Simulation summary

rev-vdW-DF2 predicts that GaMe3 adsorbed on bare TiN(111), ending in Ti (coverage 1.08 per nm², intact) (remark: the same calculation in r2SCAN+rVV10 missed its lab check; at best metastable, as a reacted form is lower in r2SCAN+rVV10) has an adsorption energy (negative if bound) of -2.05 eV.

r2SCAN+rVV10 predicts that trifluoroacetylacetone (enol) adsorbed on bare Rh(111) (coverage 1.01 per nm², intact) (remark: this method missed its lab check) has an adsorption energy (negative if bound) of -2.27 eV.

ωB97M-V//r2SCAN+rVV10 predicts that acetone adsorbed on amorphous SiO2 with 2.1 OSiMe3 and 2.1 OH per nm² (coverage 0.69 per nm², intact) (remark: not checked against measurements; distant slab atoms move, so it may depend on the cell's size; one small patch, and a learned potential made the glass; the surface is metastable, as it has a lower form; at best metastable, as a reacted form is lower in r2SCAN+rVV10) has an adsorption energy (negative if bound) of -0.73 eV.

rev-vdW-DF2 gives CH3C(CH2)CH3* on Al/Sc-terminated Al3Sc(111) (remark: this method missed its lab check) an adsorption energy (negative if bound) of -0.63 eV and a formation energy (against CH4(g) and H2(g)) of 2.66 eV.

ωB97M-V//r2SCAN+rVV10 gives AlCl3 adsorbed on fluorinated anatase TiO2(001), with 4.7 terminal F per nm² (molecular adsorption, coverage 0.78 nm⁻²) (remark: not checked against measurements; the real surface's reconstruction is left out; counts from the monomer, though the vapour can be largely dimers) an adsorption energy (negative if bound) of -1.82 eV.

RPBE-D3//r2SCAN+rVV10 predicts that GaMe3 adsorbed on Si(100)-(2×1), with one OH and one H on each dimer, and every OH on the same side of the row (molecular adsorption, coverage 0.85 nm⁻²) (remark: not checked against measurements) has an adsorption energy (negative if bound) of -0.66 eV.

ωB97M-V//r2SCAN+rVV10 predicts that SiCl4 on the hydroxylated (-111) facet of monoclinic-phase HfO2 bearing both terminal (2.3 nm⁻²) and bridging (2.3 nm⁻²) OH (molecular adsorption, coverage 0.76 nm⁻²) (remark: not checked against measurements; at best metastable, as a reacted form is lower in r2SCAN+rVV10) has an adsorption energy (negative if bound) of -1.40 eV.

rev-vdW-DF2//r2SCAN+rVV10 predicts that Cl2 adsorbed on a free sheet of graphene (coverage 0.77 per nm², intact) (remark: not checked against measurements) has an adsorption energy (negative if bound) of -0.21 eV.

RPA@PBEsol//r2SCAN+rVV10 gives adsorbed NH2 on clean Pnma NiSi(010), with b the shortest cell edge (molecular adsorption, coverage 0.89 nm⁻²) (remark: not checked against measurements; the thin slab distorts; the surface is metastable, as it has a lower form) an adsorption energy (negative if bound) of -3.38 eV.

HSE06-D3//r2SCAN+rVV10 gives the GaCl3/β-Si3N4(0001) adsorption system with site densities of 6.0 per nm² for NH2 and 6.0 per nm² for NH (molecular adsorption, coverage 0.67 nm⁻²) (remark: not checked against measurements; counts from the monomer, though the vapour can be largely dimers) an adsorption energy (negative if bound) of -2.23 eV.

r2SCAN+rVV10 predicts that Cl2 adsorbed on NH2/NH3-terminated AlN(0001), 3 NH2 and 1 NH3 per 4 top Al atoms (molecular adsorption, coverage 1.00 nm⁻²) (remark: not checked against measurements; the slab has an unscreened polarization field) has an adsorption energy (negative if bound) of -0.60 eV.

rev-vdW-DF2//r2SCAN+rVV10 predicts that BF3 adsorbed on a free monolayer of h-BN (coverage 0.74 per nm², intact) (remark: not checked against measurements) has an adsorption energy (negative if bound) of -0.21 eV.

rev-vdW-DF2//r2SCAN+rVV10 predicts that GaEt3 adsorbed on Ge(100)-(2×1), with one H on each dimer atom (molecular adsorption, coverage 0.78 nm⁻²) (remark: not checked against measurements) has an adsorption energy (negative if bound) of -0.61 eV.

vdW-DF2 predicts that HfF4 adsorbed on bare Mo(110) (coverage 0.89 per nm², intact) (remark: the same calculation in r2SCAN+rVV10 missed its lab check) has an adsorption energy (negative if bound) of -1.24 eV.

r2SCAN+rVV10//rev-vdW-DF2 predicts that adsorbed BH2N(C(CH3)(NCH3))(CH3) on the (10-11) surface of ruthenium (remark: the same calculation in rev-vdW-DF2 missed its lab check) has an adsorption energy (negative if bound) of -4.32 eV and a formation energy (against BH3(g), NH3(g), CH4(g) and H2(g)) of -0.54 eV.

r2SCAN+rVV10 predicts that atomic F adsorbed on the clean MgO(100) surface (coverage of 0.71 × 10¹⁴ cm⁻²) (remark: not checked against measurements) has an adsorption energy (negative if bound) of -1.99 eV and an adsorption energy (against half a free F2 molecule) of -1.12 eV.

r2SCAN+rVV10 gives SiH2Cl2 adsorbed on bare monoclinic ZrO2(-111) (coverage 0.75 per nm², intact) (remark: not checked against measurements; at best metastable, as a reacted form is lower in r2SCAN+rVV10) an adsorption energy (negative if bound) of -1.53 eV.

RPBE-D3//r2SCAN+rVV10 predicts that SiHMe3 adsorbed on amorphous InGaZnO4 with 6.9 OH per nm² (molecular adsorption, coverage 0.86 nm⁻²) (remark: not checked against measurements; one small patch, and a learned potential made the glass; the surface is metastable, as it has a lower form) has an adsorption energy (negative if bound) of -0.69 eV.

r2SCAN+rVV10 gives butanal adsorbed on Co(0001), with a full layer of H in fcc hollows (molecular adsorption, coverage 1.19 nm⁻²) (remark: not checked against measurements; at best metastable, as a reacted form is lower in r2SCAN+rVV10) an adsorption energy (negative if bound) of -0.48 eV.

r2SCAN+rVV10 gives SiCl4 adsorbed on GaN(0001), with OH on three in four of the top Ga atoms and H2O on the rest (coverage 0.95 per nm², intact) (remark: not checked against measurements; partly dissociated, with a bond stretched by over 18%; the slab has an unscreened polarization field; the surface is metastable, as it has a lower form; at best metastable, as a reacted form is lower in r2SCAN+rVV10; a bond of the surface opens) an adsorption energy (negative if bound) of -0.76 eV.

r2SCAN+rVV10 predicts that Al(tBu)3 adsorbed on hydroxylated α-Al2O3(0001), with 15.3 bridging OH per nm² (molecular adsorption, coverage 0.73 nm⁻²) (remark: not checked against measurements; a bond of the surface opens) has an adsorption energy (negative if bound) of -0.94 eV.

rev-vdW-DF2//r2SCAN+rVV10 predicts that GaMe3 adsorbed on Si0.5Ge0.5(100), with OH on each dimer's Si and H on its Ge, on alternate sides of the row (molecular adsorption, coverage 0.82 nm⁻²) (remark: not checked against measurements; one random arrangement of the alloy) has an adsorption energy (negative if bound) of -0.85 eV.

r2SCAN+rVV10//rev-vdW-DF2 gives SiF(CH3)3/Pt(111) (remark: the same calculation in rev-vdW-DF2 missed its lab check) an adsorption energy (negative if bound) of -0.61 eV and a formation energy (against CH4(g), SiH4(g), HF(g) and H2(g)) of -1.35 eV.

optB88-vdW//rev-vdW-DF2 gives Al(C2H5)2(acetylacetonate) adsorbed on Al/Ni-terminated NiAl(110) (acac: acetylacetonate) (remark: the same calculation in rev-vdW-DF2 missed its lab check) an adsorption energy (negative if bound) of -1.14 eV and a formation energy (against Al(s), CH4(g), H2O(g) and H2(g)) of 4.70 eV.

optB88-vdW//rev-vdW-DF2 predicts that Ru(C6H6)(chd) adsorbed on Al-terminated RuAl(100) (chd: 1,3-cyclohexadiene) (remark: the same calculation in rev-vdW-DF2 missed its lab check) has an adsorption energy (negative if bound) of -0.75 eV and a formation energy (against Ru(s), CH4(g) and H2(g)) of 12.98 eV.

vdW-DF2 gives thiophene adsorbed on bare θ-TaN(0001), ending in Ta (molecular adsorption, coverage 1.12 nm⁻²) (remark: the same calculation in r2SCAN+rVV10 missed its lab check; the surface is metastable, as it has a lower form; at best metastable, as a reacted form is lower in r2SCAN+rVV10) an adsorption energy (negative if bound) of -1.86 eV.

HSE06-D3//r2SCAN+rVV10 predicts that SiMe2(NMe2)2 adsorbed on fluorinated wurtzite ZnO(10-10), with 11.9 F per nm² (molecular adsorption, coverage 0.75 nm⁻²) (remark: not checked against measurements; the surface is metastable, as it has a lower form; a bond of the surface opens) has an adsorption energy (negative if bound) of -1.61 eV.

RPBE//rev-vdW-DF2 predicts that SiH3F adsorbed on Si-terminated C54-TiSi2(111) (remark: the same calculation in rev-vdW-DF2 missed its lab check; some starts fell apart, so it may be short-lived) has an adsorption energy (negative if bound) of 0.09 eV and a formation energy (against HF(g), SiH4(g) and H2(g)) of -0.89 eV.